DFT results

| Formula | Space group | Theory | Conduction-band effective mass [m_0] |
|---|---|---|---|
| SrAg2Te2 | I4/mmm | r2SCAN | 0.24 |